Simulation summary

With r²SCAN, we obtain for rhombohedral ordered Mg2Ge0.5Si0.5 [No. 166] (temp. 600 K) a third- to second-order force ratio F3/F2 in percent at classical thermal displacements of 28, a 4ph percentage of the scattering rate of heat-carrying modes of 11 and a percentage contribution of tunneling to thermal conductivity of 9. With r²SCAN+rVV10, we obtain for Sn3As4 [P-43m] (at 300 K) a third- to second-order force ratio F3/F2 in percent at classical thermal displacements of 18, a 4ph percentage of the scattering rate of heat-carrying modes of 9 and a percentage contribution of tunneling to thermal conductivity of 1. With r²SCAN, we obtain for Rh2S3 [R-3c] (at 600 K) a third- to second-order force ratio F3/F2 in percent at classical thermal displacements of 17, a 4ph percentage of the scattering rate of heat-carrying modes of 5 and a percentage contribution of tunneling to thermal conductivity of 1. With r²SCAN+rVV10, we obtain for PtGeO4 [C2/m] (at 600 K) a third- to second-order force ratio F3/F2 in percent at classical thermal displacements of 16, a 4ph percentage of the scattering rate of heat-carrying modes of 6 and a percentage contribution of tunneling to thermal conductivity of 1. With r²SCAN, we obtain for double perovskite Ca2O6OsSc (temp. 600 K) a third- to second-order force ratio F3/F2 in percent at classical thermal displacements of 22, a 4ph percentage of the scattering rate of heat-carrying modes of 12 and a percentage contribution of tunneling to thermal conductivity of 20. Calculations on orthorhombic Ba2Sn [No. 62] (temp. 600 K) with r²SCAN yield a third- to second-order force ratio F3/F2 in percent at classical thermal displacements of 30, a 4ph percentage of the scattering rate of heat-carrying modes of 17 and a percentage contribution of tunneling to thermal conductivity of 31. Calculations on monoclinic BiO6ScSr2 [No. 14] (temp. 300 K) with r²SCAN yield a third- to second-order force ratio F3/F2 in percent at classical thermal displacements of 16, a 4ph percentage of the scattering rate of heat-carrying modes of 9 and a percentage contribution of tunneling to thermal conductivity of 11. Calculations on Ga8As7N [F-43m] (at 300 K) with r²SCAN yield a third- to second-order force ratio F3/F2 in percent at classical thermal displacements of 16, a 4ph percentage of the scattering rate of heat-carrying modes of 8 and a percentage contribution of tunneling to thermal conductivity of 2. Calculations on monoclinic Ca6SSe5 [No. 12] (temp. 300 K) with r²SCAN+rVV10 yield a third- to second-order force ratio F3/F2 in percent at classical thermal displacements of 17 and a 4ph percentage of the scattering rate of heat-carrying modes of 8. Calculations on trigonal Ba3Nb2O9V [No. 164] (temp. 600 K) with r²SCAN+U yield a third- to second-order force ratio F3/F2 in percent at classical thermal displacements of 20, a 4ph percentage of the scattering rate of heat-carrying modes of 9 and a percentage contribution of tunneling to thermal conductivity of 16. Calculations on orthorhombic Ca2GaO5Rh [No. 36] (temp. 600 K) with r²SCAN yield a third- to second-order force ratio F3/F2 in percent at classical thermal displacements of 23, a 4ph percentage of the scattering rate of heat-carrying modes of 14 and a percentage contribution of tunneling to thermal conductivity of 20. With r²SCAN+rVV10, we obtain for Hg2Cd2ZnTe5 [I-4m2] (at 300 K) a third- to second-order force ratio F3/F2 in percent at classical thermal displacements of 25, a 4ph percentage of the scattering rate of heat-carrying modes of 37 and a percentage contribution of tunneling to thermal conductivity of 14. Calculations on half-Heusler TiPtGe [F-43m] (at 600 K) with r²SCAN yield a third- to second-order force ratio F3/F2 in percent at classical thermal displacements of 20, a 4ph percentage of the scattering rate of heat-carrying modes of 6 and a percentage contribution of tunneling to thermal conductivity of 1. Calculations on RbSn4S8 [C2/m] (at 600 K) with r²SCAN+rVV10 yield a third- to second-order force ratio F3/F2 in percent at classical thermal displacements of 27, a 4ph percentage of the scattering rate of heat-carrying modes of 14 and a percentage contribution of tunneling to thermal conductivity of 15. Calculations on scheelite F4LiLu (temp. 300 K) with r²SCAN yield a third- to second-order force ratio F3/F2 in percent at classical thermal displacements of 19, a 4ph percentage of the scattering rate of heat-carrying modes of 6 and a percentage contribution of tunneling to thermal conductivity of 8. With r²SCAN, we obtain for hexagonal B8La9Na3O27 [No. 189] (temp. 300 K) a third- to second-order force ratio F3/F2 in percent at classical thermal displacements of 13, a 4ph percentage of the scattering rate of heat-carrying modes of 6 and a percentage contribution of tunneling to thermal conductivity of 25.